Computed values

Formula; Symmetry; Theory; Result
Sr5BaS3I6; Cm; HSE06+D3; "Sr–neighbour distance averaged over the 6 closest atoms 3.165 angstrom; Ba–neighbour distance averaged over the 6 closest atoms 3.289 angstrom"
Sr6SeTe5; C2/m; HSE06; Sr–neighbour distance averaged over the 6 closest atoms 3.315 angstrom
ordered Ba0.125Sr0.125Ca0.75Se; Imm2; HSE06; Sr–neighbour distance averaged over the 6 closest atoms 3.080 angstrom